First-principles data

Fe$_{2}$Si [P$\bar{3}$m1, trigonal], Al$_{Fe}$ defect (next to 3 Fe and 5 Si), 1 in 24 / DFT-r2SCAN (remark: doubtful: it includes the strain energy of another functional's geometry) / substitution energy 0.80 eV